Simulation summary

A C atom (in C4H12N, which has no bond to the surface; bonded to 3 H and C; one of 2 alike) of reacted HNEt2 (turned into C4H12N (with H from the slab, with no bond to the surface)) on α-cristobalite SiO2(101) surface with 4.9 single silanol groups per nm² (coverage = 0.61/nm2) was studied in r2SCAN+rVV10 (remark: other products may be lower), where its bond length C-H equals 1.09 Å, its bond length C-C equals 1.51 Å and its height above the adsorbate-free surface's top heavy atom equals 1.7 Å.
Within r2SCAN+rVV10, a C atom (in C6H14NSi; bonded to 3 H and C; one of 4 alike) of reacted SiH3(NiPr2) (split into C6H14NSi (on Ru) and 3 × H (on Ru)) on bare Ru(0001) slab (coverage = 0.99/nm2) (remark: other products may be lower) is found to have a bond length C-H of 1.09 Å, a bond length C-C of 1.53 Å and a height above the adsorbate-free surface's top heavy atom of 4.2 Å.
Within r2SCAN+rVV10, a C atom (bonded to H and 2 C; one of 5 alike) of intact adsorbed benzene on clean (0001) face of Al2O3 in the alpha phase (coverage = 0.73/nm2) is found to have a bond length C-H of 1.08 Å, a bond length C-C of 1.39 Å and a height above the adsorbate-free surface's top heavy atom of 3.0 Å.